Calculated properties

## ZrTi6Sb6 (P6/mmm)
GGA-PBEsol results
formation energy: -0.64 eV/atom

## FeCoPt6 (Fm-3m)
rVV10 results
remark: doubtful: it includes the strain energy of another functional's geometry
formation energy: -0.08 eV/atom

## Mg2YIn3 (Cmmm)
MS0 results
remark: doubtful: it includes the strain energy of another functional's geometry
formation energy: -0.39 eV/atom

## Hf2ZrN4 (Cmcm)
PET-OMAD-S (machine-learned potential) results
formation energy: -1.80 eV/atom

## Ti5MoC6 (C2/m)
PET-OMat-S (machine-learned potential) results
formation energy: -0.78 eV/atom

## MnSbTe (P21/c)
GGA-PBEsol results
formation energy: -0.12 eV/atom

## V3S2 (I4/mmm), two-dimensional crystal, 1 layer thick
MS-B86bl results
remark: doubtful: it includes the strain energy of another functional's geometry
formation energy: -0.70 eV/atom

## AgSi2As3 (Cc)
PET-OMAD-S (machine-learned potential) results
formation energy: 0.03 eV/atom

## MgCd4O5 (I4/m)
r2SCAN+D3(BJ) results
remark: doubtful: it includes the strain energy of another functional's geometry
formation energy: -1.59 eV/atom

## NbCo2Te3 (P2_1/m), two-dimensional crystal, 1 layer thick
r2SCAN+rVV10 results
formation energy: -0.22 eV/atom

## PtNb2Te6 (C2/m), sheet, 1 layer
rVV10 results
formation energy: -0.22 eV/atom

## Ba2PbCaSe3S (P1)
GGA-PBEsol results
formation energy: -1.67 eV/atom